Calculated properties

formula	space group	system	method	remark	result
ordered Mg0.25Zn0.75S0.75Te0.25	P3m1	shear strain of +2.25% between the [0001] and [1-100] directions	PBEsol0	-	calculated minimum direct band gap 1.907 eV
C6H6N4O2	P-1	+3% biaxial strain in (001), no Poisson relaxation	r2SCAN+D3(BJ)	doubtful	electron effective mass 2.87 m0
L12 MnPt3	Pm-3m	-	WC	-	E_form -0.30 eV atom⁻¹
FePdMn2N	P4/mmm	-	optB88-vdW+SOC	-	DOS within ~0.2 eV of E_F 1.079 states/eV per atom; largest atomic spin magnetic moment 2.692 Bohr magnetons; largest orbital moment magnitude on any atom 0.049 Bohr magnetons
FeNi5As	P4/mmm	under an applied pressure of 5 GPa	HSE06	-	magnetic moment per atom 0.74 μB/atom
C20H13Br2Sb	P-1	-	HSE06+D3	-	average volume per atom 12.4 Å3/atom
Y2Cu4As5	I4/mmm	-	HSE06	-	E_form -0.70 eV atom⁻¹
rhombohedral Bi	-	shear strain of +2.25% between the [1-100] and [11-20] directions	r2SCAN	-	energy relative to the unstrained structure 1.097 meV per atom; shear stress 0.469 GPa